First-principles data

With transition-state theory on optB88-vdW//r2SCAN+rVV10 (no better than guessing on published processes), we obtain for the initial uptake of MoF6 with no inhibitor on bare Mo(110) versus amorphous Si2N2O with 1.7 NH2, 3.4 OH and 3.4 NH per nm² (at 10 Pa precursor) (remark: r2SCAN+rVV10 missed its lab check on sticking probabilities; first steps on ideal surfaces, not a film's selectivity; one patch of a glass that a learned potential made; the slab has a lower form; this approach missed its lab check on selectivity; uptake on Mo(110) may be too high) a log10 of the ratio of the uptake rate on Mo(110) to that on Si2N2O at 250 °C of 1.7, a log10 of the ratio of the uptake rate on Mo(110) to that on Si2N2O at 400 °C of 2.5 and a log10 of the ratio of the uptake rate on Mo(110) to that on Si2N2O at 550 °C of 3.0.